First-principles data

Ni2Si (Pnma), Br at a vacancy trap on the Ni sublattice, lowest in energy of the symmetry-distinct Ni sites by RPBE on rescaled r2SCAN geometries (remark: not checked against measurements; the whole cell distorts with the interstitial, so it may depend much on the cell's size; the small cell strains the interstitial, raising its energy; includes the vacancy's move to another kind of site) => base-10 logarithm of the number of vacancies per host atom needed to bind half of the bromine atoms at 100 °C -34.7, base-10 logarithm of the number of vacancies per host atom needed to bind half of the bromine atoms at 400 °C -19.2, base-10 logarithm of the number of vacancies per host atom needed to bind half of the bromine atoms at 800 °C -12.0
IrSi (Pnma), Br trapped at a vacancy of Ir by r2SCAN (remark: not checked against measurements; the lowest interstitial has a host atom off its site, which may take a high barrier to reach; the small cell strains the interstitial, raising its energy) => base-10 logarithm of the number of vacancies per host atom needed to bind half of the bromine atoms at 100 °C -45.7, base-10 logarithm of the number of vacancies per host atom needed to bind half of the bromine atoms at 400 °C -25.0, base-10 logarithm of the number of vacancies per host atom needed to bind half of the bromine atoms at 800 °C -15.5